Computed values

[HSE06+D3(BJ)] Ta2ReS5Se (Cm): electronic DOS in a window of about ±0.2 eV centered on the Fermi energy = 0.301 states/eV per atom
[LDA (VWN)] AuAg4, (001) film, about 10 Å thick ({100} on the underlying cubic axes): electronic DOS in a window of about ±0.2 eV centered on the Fermi energy = 0.255 states/eV per atom
[HSE] Rh3NiGa2 (P4/mmm): electronic DOS in a window of about ±0.2 eV centered on the Fermi energy = 0.277 states/eV per atom, spin polarization near the Fermi level = -54.42 %, largest atomic spin magnetic moment = 1.265 Bohr magnetons
[r²SCAN+rVV10] CoTi2Ge2 (P4/mbm): electronic DOS in a window of about ±0.2 eV centered on the Fermi energy = 0.519 states/eV per atom
[r²SCAN] MnCr2TeO8 (010) (Cmmm), 9.6 Å film (remark: not the ground state): electronic DOS in a window of about ±0.2 eV centered on the Fermi energy = 0.174 states/eV per atom, spin polarization near the Fermi level = 100 %, largest atomic spin magnetic moment = 3.132 Bohr magnetons
[rMS-RPBEl] ErCuGe (P6_3mc): electronic DOS in a window of about ±0.2 eV centered on the Fermi energy = 2.288 states/eV per atom, spin polarization near the Fermi level = -92.62 %, largest atomic spin magnetic moment = 2.705 Bohr magnetons
[BEEF-vdW] ScTe (110) (P4/nmm), 8.4 Å film: electronic DOS in a window of about ±0.2 eV centered on the Fermi energy = 0.600 states/eV per atom
[r²SCAN] Ti2RuAu (P4/mmm): electronic DOS in a window of about ±0.2 eV centered on the Fermi energy = 0.919 states/eV per atom, average electron speed at the Fermi level = 3.361 10⁵ m/s
[optB86b-vdW] TaW2Mo (010) (Imm2), 6.7 Å film (remark: doubtful): electronic DOS in a window of about ±0.2 eV centered on the Fermi energy = 0.999 states/eV per atom
[GGA-PBEsol] Cr3Rh4 (100) (C2/m), 8.2 Å film (remark: doubtful): electronic DOS in a window of about ±0.2 eV centered on the Fermi energy = 1.197 states/eV per atom, spin polarization near the Fermi level = 7.05 %, largest atomic spin magnetic moment = 1.939 Bohr magnetons
[HSE] GdCd2 (P6/mmm): electronic DOS in a window of about ±0.2 eV centered on the Fermi energy = 0.506 states/eV per atom, spin polarization near the Fermi level = 27.70 %, largest atomic spin magnetic moment = 7.436 Bohr magnetons
[r²SCAN+SOC] MoPt3Cu2 (110) (P4/mmm), 11.7 Å film: electronic DOS in a window of about ±0.2 eV centered on the Fermi energy = 0.753 states/eV per atom
[vdW-DF2] Cs2NaTiCl6 (Fm-3m): electronic DOS in a window of about ±0.2 eV centered on the Fermi energy = 0.769 states/eV per atom, spin polarization near the Fermi level = 100 %, largest atomic spin magnetic moment = 0.869 Bohr magnetons
[HISS] MgSc3Ru2 (110) (P4/mmm), 6.8 Å film: electronic DOS in a window of about ±0.2 eV centered on the Fermi energy = 0.523 states/eV per atom
[r²SCAN] CoNi2Si6 (100) (C2/m), 7.6 Å film: electronic DOS in a window of about ±0.2 eV centered on the Fermi energy = 0.238 states/eV per atom
[SOGGA] Ni3B (100) (I-4), 8.3 Å film: electronic DOS in a window of about ±0.2 eV centered on the Fermi energy = 0.879 states/eV per atom